Simulation summary

Calculations on Ge₃PO₄F₃ (P1) with DSH yield a calculated smallest direct gap of 7.347 eV.